Crystal & Case & Functional & Remark & Harmonic wavenumber [1/cm] \\
\hline
α-cristobalite SiO2(101) with 4.9 single silanols per nm² & loss peak (mostly the O-H stretch of OH bonded to Si) in the infrared difference spectrum (after less before, reacting groups only, field normal to the surface, 20 cm-1 line width) of the step O-SiMe3* + BCl3 → O-BCl2* + SiMe3Cl (earlier: SiMe3(NMe2) binds at O-H and loses NMe2 as HNMe2), 1.6 nm² cell & r²SCAN+rVV10 & such values missed their lab check in r2SCAN+rVV10; the product may have lower forms & 3786 \\